r2SCAN meta-GGA run on tetragonal Sc5Ir4In in P4/mmm, (110) surface plane, 4.4 Å film finished: specific surface energy = 1.57 J/m²